First-principles data

Task: estimate the PBEsol ΔSCF on r2SCAN+rVV10 geometries result for a surface Pt atom (bonded to 12 Pt; 2.3 Å below the surface's top heavy atom; one of 16 alike) of bare (111)-oriented platinum surface.
Answer: Pt 4f7/2 XPS peak position on a Fermi-referenced binding-energy scale calibrated with one measured line 71.02 eV and Pt 4f7/2 chemical shift referenced to the substrate's own Pt 4f7/2 line -0.04 eV

Task: estimate the RPBE ΔSCF on r2SCAN+rVV10 geometries result for a Pt atom (in C8H13Pt; bonded to 4 C, and to 4 W of the surface) of reacted Pt(MeCp)Me3 (split into C8H13Pt (on W) and CH3 (on W)) on bare (110)-oriented tungsten surface (adsorbed at a surface density of 0.88 × 10¹⁴ per cm²) (remark: its lab check passed, but had no case like this; its calibration, in a metal, may not carry over; other products may be lower; less sure for a transition metal in a compound).
Answer: Pt 4f7/2 XPS peak position on a Fermi-referenced binding-energy scale calibrated with one measured line 72.45 eV

Task: estimate the r2SCAN ΔSCF on r2SCAN+rVV10 geometries result for a Pt atom (bonded to 5 C, and to O of the surface) of intact adsorbed Pt(MeCp)Me3 on Ru(0001) slab with an ordered (2×2) overlayer of O adatoms in threefold hcp positions (¼ monolayer) (adsorbed at a surface density of 0.99 × 10¹⁴ per cm²) (remark: its lab check passed, but had no case like this; partly dissociated, with a bond stretched by over 18%; its calibration, in a metal, may not carry over; less sure for a transition metal in a compound).
Answer: Pt 4f7/2 XPS peak position on a Fermi-referenced binding-energy scale calibrated with one measured line 73.09 eV

Q: What does r2SCAN ΔSCF on r2SCAN+rVV10 geometries give for a Pt atom (in C3H9Pt; bonded to 3 C, and to 2 Si and Ti of the surface) of reacted Pt(MeCp)Me3 (split into C3H9Pt (on Si and Ti) and C6H7 (on Ti)) on bare C54-TiSi2(001) (coverage 0.64 per nm²) (remark: its lab check passed, but had no case like this; the thin slab distorts; the surface is metastable, as it has a lower form; its calibration, in a metal, may not carry over; other products may be lower; less sure for a transition metal in a compound)?
A: The Pt 4f7/2 XPS peak position on a Fermi-referenced binding-energy scale calibrated with one measured line is 73.09 eV.

Task: estimate the PBEsol ΔSCF on r2SCAN+rVV10 geometries result for a Pt atom (bonded to 3 C, and to 2 Al and 2 Ru of the surface) of intact adsorbed Pt(MeCp)Me3 on clean RuAl(110) (adsorbed at a surface density of 1.00 × 10¹⁴ per cm²) (remark: its lab check passed, but had no case like this; partly dissociated, with a bond stretched by over 18%; its calibration, in a metal, may not carry over; at best metastable, as a reacted form is lower; less sure for a transition metal in a compound).
Answer: Pt 4f7/2 XPS peak position on a Fermi-referenced binding-energy scale calibrated with one measured line 71.99 eV

Task: estimate the PBEsol ΔSCF on r2SCAN+rVV10 geometries result for a Pt atom (in C8H13Pt; bonded to 7 C, and to Si of the surface) of reacted Pt(MeCp)Me3 (split into C8H13Pt (on Si) and CH3 (on Si)) on bare NiSi(010), in the setting Pnma, whose b is the shortest axis (coverage 0.89 per nm²) (remark: its lab check passed, but had no case like this; the thin slab distorts; the surface is metastable, as it has a lower form; its calibration, in a metal, may not carry over; other products may be lower; less sure for a transition metal in a compound).
Answer: Pt 4f7/2 XPS peak position on a Fermi-referenced binding-energy scale calibrated with one measured line 72.99 eV

Q: What does HSE06 ΔSCF on r2SCAN+rVV10 geometries give for a Pt atom (bonded to 4 O) of gaseous bis(acetylacetonato)platinum (Pt(acac)2) (isolated molecule) (remark: its lab check passed, but lacked some of these elements; its calibration, in a metal, may not carry over; less sure for a transition metal in a compound)?
A: The Pt 4f7/2 CEBE (vs. vacuum, calibrated to one measured line) is 78.45 eV.